DFT results

With DFT (PBEsol), we obtain for the (110) surface of yttrium scandium indium nitride YScInN3 (space group I4mm, tetragonal) (7.0 Å film) an E_vac − E_VBM of 3.7 eV. With PBE+D3(BJ), we obtain for a free-standing 2D crystal of Bi1 Sb1 Se1 Te2 (space group R3m, rhombohedral) (3 layers) (remark: doubtful) an E_vac − E_VBM of 4.8 eV. Calculations on a free-standing 2D crystal of indium sulfide InS (space group C2/m, monoclinic) (3 layers) with PBEsol+D3 yield an E_vac − E_VBM of 5.7 eV. With PBE+D3(BJ), we obtain for a free-standing 2D crystal of tin zinc oxide Sn7ZnO8 (space group Cm, monoclinic) (1 layer) (remark: doubtful) an E_vac − E_VBM of 5.3 eV. Calculations on a free-standing 2D crystal of I2 Mg1 O6 (space group P3, trigonal) (1 layer) with DFT-LDA (remark: doubtful) yield an E_vac − E_VBM of 9.1 eV. Calculations on the (11-20) surface of GaAlB2N4 (space group P3m1) (5.8 Å film) with DFT (PBE) yield an E_vac − E_VBM of 5.1 eV. With DFT (PBEsol), we obtain for the (100) surface of ordered Ga0.8Al0.2As (space group I-4, tetragonal) (18.2 Å film) an E_vac − E_VBM of 4.3 eV. Calculations on a free-standing 2D crystal of tantalum niobium molybdenum oxide TaNbMo2O11 (space group R3m, rhombohedral) (2 layers) with DFT-LDA (remark: doubtful) yield an E_vac − E_VBM of 8.7 eV. Calculations on the (100) surface of sodium cadmium tin telluride Na2CdSnTe4 (space group I-42m, tetragonal) (12.3 Å film) with DFT-LDA yield an E_vac − E_VBM of 5.7 eV. Calculations on a free-standing 2D crystal of Bi1 Sb1 Te3 (space group R3m, rhombohedral) (1 layer) with HSE06 hybrid DFT (remark: doubtful) yield an E_vac − E_VBM of 5.4 eV. Calculations on the (11-20) surface of C1 Ga2 O1 (space group P3m1, trigonal) (6.6 Å film) with PBE+D3 yield an E_vac − E_VBM of 5.1 eV. Calculations on the (11-20) surface of MgSnAs2 (space group R3m) (4.3 Å film) with DFT (PBE) yield an E_vac − E_VBM of 5.4 eV.